Calculated properties

r2SCAN+U predicts that Sr3FeMoO7 (I4mm) has a volumetric mass density of 5.40 g/cm³ and a formation energy with respect to competing phases of 6 meV/atom.

r2SCAN meta-GGA gives Nd3Ga5SiO14 (P3) a volumetric mass density of 6.02 g/cm³ and a formation energy with respect to competing phases of 22 meV/atom. Experimentally, Nd3Ga5SiO14 (langasite, P321) has a density of 6.013 g/cm³ (single crystal, X-ray density, single-crystal X-ray diffraction).

r2SCAN meta-GGA predicts that GdCo5 (P6/mmm) has a volumetric mass density of 9.02 g/cm³, a formation energy with respect to competing phases of 10 meV/atom, an E_coh per atom of 4.67 eV per atom and a total density of states (TDOS) at E_F of 1.20 per eV per atom. As measured, GdCo5 (P6/mmm) has a density of 8.86 g/cm³.

r2SCAN+rVV10 gives La5As4Br (I4/m) a volumetric mass density of 6.11 g/cm³, a formation energy with respect to competing phases of 6 meV/atom, an E_coh per atom of 5.35 eV per atom and a total density of states (TDOS) at E_F of 0.35 per eV per atom.

r2SCAN+rVV10 predicts that ZrSeS (P3m1) has a volumetric mass density of 4.62 g/cm³, a formation energy with respect to competing phases of 0 meV/atom and an E_coh per atom of 5.60 eV per atom.

r2SCAN+rVV10 gives ordered AgIn0.5Al0.5Te2 (I-4) a volumetric mass density of 5.66 g/cm³, a formation energy with respect to competing phases of 0 meV/atom and an E_coh per atom of 3.20 eV per atom.

r2SCAN meta-GGA gives Sc6ReO12 (R-3) a volumetric mass density of 5.01 g/cm³, a formation energy with respect to competing phases of 14 meV/atom and an E_coh per atom of 6.87 eV per atom.

GGA-PBEsol predicts that B2 NiAl has a volumetric mass density of 6.07 g/cm³, a formation energy with respect to competing phases of -55 meV/atom and a total density of states (TDOS) at E_F of 0.40 per eV per atom. In the lab, it shows a density of 5.86 g/cm³.

r2SCAN+D4 gives Sb4TeS2 (R-3m) a volumetric mass density of 5.70 g/cm³, a formation energy with respect to competing phases of 87 meV/atom and a total density of states (TDOS) at E_F of 0.06 per eV per atom.

r2SCAN meta-GGA gives Li5Sr3Ag2 (P4/mbm) a volumetric mass density of 3.00 g/cm³, a formation energy with respect to competing phases of 19 meV/atom, an E_coh per atom of 2.00 eV per atom and a total density of states (TDOS) at E_F of 0.53 per eV per atom.

optB86b-vdW predicts that BaMg2Si2 (I4/mmm) has a volumetric mass density of 3.41 g/cm³, a formation energy with respect to competing phases of -12 meV/atom and a total density of states (TDOS) at E_F of 0.23 per eV per atom.

r2SCAN meta-GGA predicts that Pd3Se4 (C2/m) has a volumetric mass density of 7.66 g/cm³, a formation energy with respect to competing phases of 73 meV/atom, an E_coh per atom of 3.49 eV per atom and a total density of states (TDOS) at E_F of 0.33 per eV per atom.

r2SCAN meta-GGA predicts that Dy6IrSe5 (C2/m) has a volumetric mass density of 8.82 g/cm³, a formation energy with respect to competing phases of -55 meV/atom and a total density of states (TDOS) at E_F of 0.55 per eV per atom.

r2SCAN+rVV10 predicts that K5CuI4 (I4/mmm) has a volumetric mass density of 3.02 g/cm³, a formation energy with respect to competing phases of 150 meV/atom and an E_coh per atom of 2.66 eV per atom.

r2SCAN meta-GGA predicts that AuCrSe2 (R3m) has a volumetric mass density of 8.06 g/cm³, a formation energy with respect to competing phases of 125 meV/atom and an E_coh per atom of 3.43 eV per atom.

r2SCAN+rVV10 gives Li3Mg2Sn3 (Immm) a volumetric mass density of 4.19 g/cm³, a formation energy with respect to competing phases of 46 meV/atom, an E_coh per atom of 2.66 eV per atom and a total density of states (TDOS) at E_F of 0.26 per eV per atom.